Simulation summary

| Crystal | Case | Functional | Remark | Result |
|---|---|---|---|---|
| (2×1)-reconstructed Si(100) surface with each dimer atom capped by one F | surface Si atom (bonded to 3 Si, and to Ru of the adsorbate; 2.6 Å below the adsorbate-free surface's top heavy atom) beside reacted RuO4 (split into O2Ru (on Si) and 2 × O (on Si)), coverage = 0.85/nm2 | HSE06 ΔSCF on r²SCAN+rVV10 geometries | its lab check passed, but had no case like this; other products may be lower | binding energy Eb of the silicon 2p3/2 level with respect to the vacuum level of the surface without adsorbates (calibrated to one measured line) 105.93 eV; Si 2p3/2 chemical shift referenced to the substrate's own Si 2p3/2 line 0.21 eV |
| bare β-Si3N4(0001) | surface Si atom (bonded to 3 N, and to C of the adsorbate; 0.2 Å below the adsorbate-free surface's top heavy atom; one of 2 alike) beside reacted SiH3(NiPr2) (split into C6H14NSi (on N and Si), H (on Si) and 2 × H (on N)), coverage 0.67 per nm² | r²SCAN ΔSCF on r²SCAN+rVV10 geometries | its lab check passed, but had no case like this; the surface is metastable, as it has a lower form; other products may be lower | binding energy Eb of the silicon 2p3/2 level with respect to the vacuum level of the surface without adsorbates (calibrated to one measured line) 106.95 eV; Si 2p3/2 chemical shift referenced to the substrate's own Si 2p3/2 line 0.14 eV; Si 2p3/2 BE shift from the substrate line (initial-state part only) 0.15 eV; final-state component of the Si 2p3/2 CLS (referenced to the substrate line) -0.01 eV |